Simulation summary

amorphous SiO₂ film surface with an areal OH density of 4.1/nm², reaction O-H* + BuCN → O-(BuCN·H)* (BuCN = pentanenitrile), cell footprint 1.45 nm², gas pressure set to 10 Pa by transition-state theory on optB88-vdW//r2SCAN+rVV10 (remark: r2SCAN+rVV10 missed its lab check on sticking probabilities; a lower path may exist; one patch of a glass that a learned potential made; the slab has a lower form) -> Arrhenius activation energy of the surface reaction starting from the adsorbed state at 250 °C 1.74 eV, log10 of the rate constant from the adsorbed state in s⁻¹ at 250 °C -4.0, log10 of the reverse rate constant in s⁻¹ at 250 °C 6.5, base-10 logarithm of the per-site forward rate in s⁻¹ at 250 °C, assuming no reverse reaction -4.9